Computed values

* a-SiO2 terminated by OH at an areal density of 4.1 nm⁻², band of the Si-O stretch of OH bonded to Si (3 modes per cell) at the reacting site before the step O-H* + SiMe3Cl → O-SiMe3* + HCl, 1.5 nm² cell: PBEsol (remark: not checked against measurements; one small patch, and a learned potential made the glass) out-of-plane IR intensity per cell 170 km/mol
* bare (110)-oriented Mo, band of the O-C stretch of CH3 bonded to O (one mode per cell) at the reacting site before the step OMe* → O* + CH3* (earlier: OMe is adsorbed alone), 1.1 nm² cell: r²SCAN+rVV10 (remark: not checked against measurements) out-of-plane IR intensity per cell 48 km/mol